compound, symmetry, functional, ΔHf [eV/atom]
BaSr₂ZnSb₂O, "I4mm, tetragonal", r²SCAN, -1.3
Cu3AsS3Se, Cm, GGA-PBEsol, -0.2